Computed values

Within r²SCAN, Cl_i diffusion in titanium monocarbide (Fm-3m, No. 225) (in its stable configuration Cl displaces C and occupies its site, at the highest-energy transition state for 3D diffusion, Cl coordinated by 4 Ti and 2 C, host C off its regular sites) is found to have a shortest Cl-Ti distance of 2.08 Å, a shortest Cl-C distance of 2.59 Å, a distance of Cl from the nearest ideal C site (a vacated one) of 1.51 Å and a length of Cl's hop of 3.04 Å.